DFT results

Ce₃Na₃GeS₈ (R-3m, rhombohedral) / r²SCAN+rVV10 / Vzz at the Na nucleus: -0.08 ×10²¹ V/m² / EFG asymmetry parameter η at the Na site: 0.08 / Na quadrupolar coupling constant CQ (absolute value): 0.205 MHz / frequency of the uppermost Na NQR line: 0.103 MHz / Vzz at the Ge nucleus: -1.51 ×10²¹ V/m² / EFG asymmetry parameter η at the Ge site: 0.00
InScY (I4mm, tetragonal) / DFT (r2SCAN) / Vzz at the In nucleus: -5.26 ×10²¹ V/m² / EFG asymmetry parameter η at the In site: 0.00 / In quadrupolar coupling constant CQ (absolute value): 98.3 MHz / frequency of the uppermost In NQR line: 16.4 MHz
SrRhSi3 (I4mm) / DFT (r2SCAN) / Vzz at the Sr nucleus: 2.09 ×10²¹ V/m² / EFG asymmetry parameter η at the Sr site: 0.00 / Sr quadrupolar coupling constant CQ (absolute value): 15.4 MHz / frequency of the uppermost Sr NQR line: 2.57 MHz / Vzz at the Rh nucleus: -2.61 ×10²¹ V/m² / EFG asymmetry parameter η at the Rh site: 0.00
BiAuPd₆Ba₂ (R-3, rhombohedral) / DFT (r2SCAN) / Vzz at the Ba nucleus: -10.7 ×10²¹ V/m² / EFG asymmetry parameter η at the Ba site: 0.00 / Ba quadrupolar coupling constant CQ (absolute value): 60.9 MHz / frequency of the uppermost Ba NQR line: 30.4 MHz / Vzz at the Pd nucleus: 10.1 ×10²¹ V/m² / EFG asymmetry parameter η at the Pd site: 0.23
AgSbBr₄ (C2/c, monoclinic) / r²SCAN+rVV10 / Vzz at the Ag nucleus: 4.15 ×10²¹ V/m² / EFG asymmetry parameter η at the Ag site: 0.28 / Vzz at the Sb nucleus: -8.16 ×10²¹ V/m² / EFG asymmetry parameter η at the Sb site: 0.82 / Sb quadrupolar coupling constant CQ (absolute value): 107 MHz / frequency of the uppermost Sb NQR line: 29.2 MHz
Cu₂YAs₂O₄Te₂ (C2/m, monoclinic) / DFT (r2SCAN) / Vzz at the Y nucleus: 3.88 ×10²¹ V/m² / EFG asymmetry parameter η at the Y site: 0.66 / Vzz at the Cu nucleus: -0.99 ×10²¹ V/m² / EFG asymmetry parameter η at the Cu site: 0.44 / Cu quadrupolar coupling constant CQ (absolute value): 5.28 MHz / frequency of the uppermost Cu NQR line: 2.73 MHz
Rh₅Y₂B₂Sb (P4/mbm, tetragonal) / DFT (r2SCAN) / Vzz at the Y nucleus: -5.94 ×10²¹ V/m² / EFG asymmetry parameter η at the Y site: 0.58 / Vzz at the B nucleus: -0.49 ×10²¹ V/m² / EFG asymmetry parameter η at the B site: 0.36 / B quadrupolar coupling constant CQ (absolute value): 0.481 MHz / frequency of the uppermost B NQR line: 0.245 MHz
Ti₂Ge (Pnma, orthorhombic) / DFT (r2SCAN) / Vzz at the Ge nucleus: 6.10 ×10²¹ V/m² / EFG asymmetry parameter η at the Ge site: 0.10 / Ge quadrupolar coupling constant CQ (absolute value): 28.9 MHz / frequency of the uppermost Ge NQR line: 4.82 MHz
AgSrF₆ (R-3m, rhombohedral) / DFT (r2SCAN) / Vzz at the Ag nucleus: -0.26 ×10²¹ V/m² / EFG asymmetry parameter η at the Ag site: 0.00 / Vzz at the Sr nucleus: -0.30 ×10²¹ V/m² / EFG asymmetry parameter η at the Sr site: 0.00 / Sr quadrupolar coupling constant CQ (absolute value): 2.18 MHz / frequency of the uppermost Sr NQR line: 0.364 MHz
La3CoIn (P63/mmc) / DFT (r2SCAN) / Vzz at the La nucleus: 4.32 ×10²¹ V/m² / EFG asymmetry parameter η at the La site: 0.40 / La quadrupolar coupling constant CQ (absolute value): 21.5 MHz / frequency of the uppermost La NQR line: 4.54 MHz / Vzz at the Co nucleus: -4.86 ×10²¹ V/m² / EFG asymmetry parameter η at the Co site: 0.00
C3H7N3O4S (P21/c) / r²SCAN+rVV10 / Vzz at the S nucleus: 6.81 ×10²¹ V/m² / EFG asymmetry parameter η at the S site: 0.03 / S quadrupolar coupling constant CQ (absolute value): 11.4 MHz / frequency of the uppermost S NQR line: 5.71 MHz
TiNpTlCl₆ (P-31c, trigonal) / r²SCAN+U / Vzz at the Cl nucleus: -4.98 ×10²¹ V/m² / EFG asymmetry parameter η at the Cl site: 0.42 / Cl quadrupolar coupling constant CQ (absolute value): 9.85 MHz / frequency of the uppermost Cl NQR line: 5.06 MHz
Ni₂Sr₃P₃ (Cmcm, orthorhombic) / DFT (r2SCAN) / Vzz at the Ni nucleus: 4.48 ×10²¹ V/m² / EFG asymmetry parameter η at the Ni site: 0.38 / Ni quadrupolar coupling constant CQ (absolute value): 17.5 MHz / frequency of the uppermost Ni NQR line: 8.98 MHz
CaAl9ZrO15(BO3) (P63/m) / DFT (r2SCAN) / Vzz at the Ca nucleus: 7.57 ×10²¹ V/m² / EFG asymmetry parameter η at the Ca site: 0.00 / Ca quadrupolar coupling constant CQ (absolute value): 7.47 MHz / frequency of the uppermost Ca NQR line: 1.60 MHz / Vzz at the Zr nucleus: -10.2 ×10²¹ V/m² / EFG asymmetry parameter η at the Zr site: 0.00
C6H8N2O4 (P21/c) / r²SCAN+rVV10 / Vzz at the N nucleus: -2.51 ×10²¹ V/m² / EFG asymmetry parameter η at the N site: 0.25 / N quadrupolar coupling constant CQ (absolute value): 1.24 MHz / frequency of the uppermost N NQR line: 1.01 MHz
In₃CuPt₂Y₃ (P-62m, hexagonal) / DFT (r2SCAN) / Vzz at the In nucleus: -7.33 ×10²¹ V/m² / EFG asymmetry parameter η at the In site: 0.39 / In quadrupolar coupling constant CQ (absolute value): 137 MHz / frequency of the uppermost In NQR line: 22.5 MHz
Au₇Pd₅Sr (Imm2, orthorhombic) / DFT (r2SCAN) / Vzz at the Sr nucleus: 1.31 ×10²¹ V/m² / EFG asymmetry parameter η at the Sr site: 0.17 / Sr quadrupolar coupling constant CQ (absolute value): 9.64 MHz / frequency of the uppermost Sr NQR line: 1.60 MHz
CuNi₂Ba₂ (Immm, orthorhombic) / DFT (r2SCAN) / Vzz at the Ba nucleus: 5.60 ×10²¹ V/m² / EFG asymmetry parameter η at the Ba site: 0.59 / Ba quadrupolar coupling constant CQ (absolute value): 32.0 MHz / frequency of the uppermost Ba NQR line: 16.9 MHz / Vzz at the Ni nucleus: -3.58 ×10²¹ V/m² / EFG asymmetry parameter η at the Ni site: 0.99
PbSc₃C (Pm-3m, cubic) / DFT (r2SCAN) / Vzz at the Sc nucleus: -11.2 ×10²¹ V/m² / EFG asymmetry parameter η at the Sc site: 0.00 / Sc quadrupolar coupling constant CQ (absolute value): 59.8 MHz / frequency of the uppermost Sc NQR line: 12.8 MHz / Vzz at the Pb nucleus: 0.00 ×10²¹ V/m² / Vzz at the C nucleus: 0.00 ×10²¹ V/m²
Cu₂RhY (I4/mmm, tetragonal) / DFT (r2SCAN) / Vzz at the Y nucleus: 0.22 ×10²¹ V/m² / EFG asymmetry parameter η at the Y site: 0.00 / Vzz at the Rh nucleus: -18.2 ×10²¹ V/m² / EFG asymmetry parameter η at the Rh site: 0.00 / Vzz at the Cu nucleus: 0.63 ×10²¹ V/m² / EFG asymmetry parameter η at the Cu site: 0.00
Cu₂NaAsSe₄ (I-42m, tetragonal) / DFT (r2SCAN) / Vzz at the Se nucleus: 45.9 ×10²¹ V/m² / EFG asymmetry parameter η at the Se site: 0.46
Ti₂CaO₅ (Pmmn, orthorhombic) / DFT (r2SCAN) / Vzz at the Ca nucleus: -3.37 ×10²¹ V/m² / EFG asymmetry parameter η at the Ca site: 0.36 / Ca quadrupolar coupling constant CQ (absolute value): 3.33 MHz / frequency of the uppermost Ca NQR line: 0.704 MHz / Vzz at the Ti nucleus: -1.78 ×10²¹ V/m² / EFG asymmetry parameter η at the Ti site: 0.67
ordered Sr₀.₂₅Ca₀.₇₅Zn₂ (R3m, rhombohedral) / DFT (r2SCAN) / Vzz at the Sr nucleus: -0.30 ×10²¹ V/m² / EFG asymmetry parameter η at the Sr site: 0.00 / Sr quadrupolar coupling constant CQ (absolute value): 2.24 MHz / frequency of the uppermost Sr NQR line: 0.374 MHz
Y2Mn2B2C (C2/m) / DFT (r2SCAN) / Vzz at the Y nucleus: 2.80 ×10²¹ V/m² / EFG asymmetry parameter η at the Y site: 0.98 / Vzz at the Mn nucleus: 2.03 ×10²¹ V/m² / EFG asymmetry parameter η at the Mn site: 0.37 / Mn quadrupolar coupling constant CQ (absolute value): 16.2 MHz / frequency of the uppermost Mn NQR line: 4.73 MHz